r²SCAN + SOC run on Hf2Mn2In in #65 finished: orbital moments (spins along b, Hf) = -0.042 μB, orbital moments (spins along a, Hf) = -0.030 μB
DD-RSH-CAM run on RuMo2Se4 in #2, H interstitial (H_i) finished: transition level above valence band (+1/0) = 0.56 eV, transition level below conduction band (+1/0) = 0.34 eV
r²SCAN run on BaIr2P2 in #15, recoil-free γ-ray resonance absorption by iridium-193 finished: quadrupole splitting (Ir) = 2.93 mm/s, field gradient Vzz (Ir) = 17.2 ×10²¹ V/m², field gradient's asymmetry (Ir) = 0.82
r²SCAN + SOC run on Ge3AsP2 in C2/m (remark: The undoped crystal's own electrons and holes change the coefficient by 10 μV/K or more up to 10¹⁹ per cm³ at 900 K, and the second set's often at heavier doping and lower temperature too. Those values hang on the gap, and on giving electrons and holes the same relaxation time. r2SCAN usually makes a gap too narrow. HSE06 gives these bands a gap of 1.07 eV) finished: undoped Seebeck coefficient (600 K) = -34 μV/K, undoped Seebeck coefficient (900 K) = -56 μV/K
r²SCAN run on Ag3PdF8 in #166 finished: Curie temperature = 94 K, spin wave stiffness = 417 meV Å², exchange stiffness = 1.0 pJ/m
r²SCAN run on KSn4(PO4)3 in #161 finished: rms displacement at 298 K (O, c) = 0.136 Å, rms displacement at 298 K (O, perpendicular to c) = 0.139 Å
r²SCAN with HSE06 band edges run on RbZn(HSeO3)2Cl in #13, native O interstitial (O_i), optimal growth conditions for forming the defect finished: formation energy with Fermi level at valence band top (charge +2) = 0.43 eV
r²SCAN run on CuCr4RhSe8 in #216 finished: field gradient Vzz (Cu) = 0.00 ×10²¹ V/m², field gradient Vzz (Cr) = -0.65 ×10²¹ V/m², quadrupole coupling size (Cr) = 2.34 MHz, highest NQR line (Cr) = 1.17 MHz, field gradient Vzz (Rh) = 0.00 ×10²¹ V/m²
r²SCAN run on In5Se in #12 finished: energy above hull = 74 meV/atom
r²SCAN+rVV10 with HSE06 band edges run on TiO2(112) (I4_1/amd)/eulytite-type Bi4Ge3O12(100) heterointerface (remark: this method missed its lab check) finished: conduction offset (film less substrate) = -1.01 eV
r²SCAN run on V4Ir2CN in #164, recoil-free γ-ray resonance absorption by iridium-193 finished: quadrupole splitting (Ir) = -2.31 mm/s, field gradient Vzz (Ir) = -15.0 ×10²¹ V/m², field gradient's asymmetry (Ir) = 0.00
r²SCAN+U run on NiTaO4 in I41md finished: rms displacement along one axis at 298 K (Ni) = 0.059 Å, rms displacement along one axis at 298 K (Ta) = 0.065 Å, rms displacement along one axis at 298 K (O) = 0.075 Å
r²SCAN run on Ni2IrSn4 in #166, recoil-free γ-ray resonance absorption by iridium-193 finished: quadrupole splitting (Ir) = -3.76 mm/s, field gradient Vzz (Ir) = -24.4 ×10²¹ V/m², field gradient's asymmetry (Ir) = 0.00
r²SCAN + SOC run on ScFeGa2 in #63 finished: magnetic anisotropy constant = 0.11 MJ/m³, magnetic anisotropy energy = 0.042 meV per magnetic atom, magnetic anisotropy field = 0.67 T, magnetic hardness parameter = 0.92, bound on the energy product = 31 kJ/m³
r²SCAN run on La4Ir2Sb in #63 finished: plasma frequency = 1.62 eV, rms Fermi velocity = 1.89 ×10⁵ m/s, resistivity times mean free path = 39.3 ×10⁻¹⁶ Ω m², lowest plasma frequency = 1.13 eV, highest plasma frequency = 2.16 eV, resistivity times mean free path along best axis = 23.4 ×10⁻¹⁶ Ω m²
HSE06 + SOC run on beta-gallium selenide finished: undoped Seebeck coefficient (900 K) = -133 μV/K